When an oxygen divacancy in polar orthorhombic hafnium oxide [Pca21] is calculated with r2SCAN, the binding energy (positive if they attract) (v_O(+2) + v_O(+2) → v_O–v_O(+4)) is -0.19 eV, the binding energy (positive if they attract) (v_O(+1) + v_O(+1) → v_O–v_O(+2)) is -0.08 eV, the binding energy (positive if they attract) (v_O(0) + v_O(+1) → v_O–v_O(+1)) is 0.12 eV, the binding energy (positive if they attract) (v_O(0) + v_O(0) → v_O–v_O(0)) is 0.07 eV, the binding energy (positive if they attract) (v_O(-1) + v_O(-1) → v_O–v_O(-2)) is 0.29 eV and the binding energy (positive if they attract) (v_O(-2) + v_O(-2) → v_O–v_O(-4)) is 0.53 eV.